DFT results

According to r²SCAN+rVV10, fcc Cu(100) on top of cubic YN(100) has a minimum interfacial distance of 2.06 Å and an interface dipole Δ of 1.93 eV.

At the r²SCAN+rVV10 level, cubic C(111) on top of cubic Ge(111), lattice match 2 shows a minimum interfacial distance of 2.04 Å.

According to r²SCAN+rVV10, P63/mmc CuS(0001) on Pm-3m SrTiO3(100) has a minimum interfacial distance of 2.07 Å and an interface dipole Δ of -0.171 eV.

According to r²SCAN+rVV10, fcc Ag(110) on top of pyrochlore Gd<sub>2</sub>Ti<sub>2</sub>O<sub>7</sub>(110) has a minimum interfacial distance of 2.32 Å and an interface dipole Δ of 0.841 eV.

At the r²SCAN+rVV10 level, bcc Ta(110) on top of monoclinic SrGa<sub>4</sub>O<sub>7</sub>(110), lattice match 2 shows a minimum interfacial distance of 2.00 Å and an interface dipole Δ of 1.87 eV.

At the r²SCAN+rVV10 level, P4/mbm KAlF4(001) on P43212 Y2Ge2O7(001) shows a minimum interfacial distance of 2.30 Å.

According to r²SCAN+rVV10, rock-salt NdS(100) on top of rhombohedral NaYS<sub>2</sub>(0001), lattice match 2 has a minimum interfacial distance of 2.54 Å and an interface dipole Δ of 1.53 eV.

According to r²SCAN+rVV10, cubic TiRu(110) on top of monoclinic SrBi<sub>2</sub>O<sub>4</sub>(100), lattice match 2 has a minimum interfacial distance of 1.85 Å and an interface dipole Δ of 2.46 eV.

At the r²SCAN+rVV10 level, cubic ZrN(100) on top of hexagonal MoSe<sub>2</sub>(0001) shows a minimum interfacial distance of 2.95 Å and an interface dipole Δ of -2.16 eV.

According to r²SCAN+rVV10, cubic TmAu(111) on top of cubic SrS(100) has a minimum interfacial distance of 2.70 Å and an interface dipole Δ of 0.697 eV.

At the r²SCAN+rVV10 level, orthorhombic AuSn<sub>4</sub>(001) on top of orthorhombic ScAlN<sub>2</sub>(100) [wurtzite (11-20)] shows a minimum interfacial distance of 2.15 Å and an interface dipole Δ of 2.12 eV.

At the r²SCAN+rVV10 level, fcc Au(111) on top of orthorhombic Ag<sub>2</sub>SiO<sub>3</sub>(010) shows a minimum interfacial distance of 2.22 Å and an interface dipole Δ of -0.0693 eV.